Simulation summary

## Zn4TeCl6 [R3]
r2SCAN+rVV10 results
net magnetization: 0.0 μB per atom

## K2NbO3Cl [Aem2]
r2SCAN+rVV10 results
net magnetization: 0.0 μB per atom

## Li3TiSbO6 [C2]
r2SCAN meta-GGA results
net magnetization: 0.0 μB per atom

## Ba3N [P6_3/mcm]
r2SCAN+D3 results
net magnetization: 0.0 μB per atom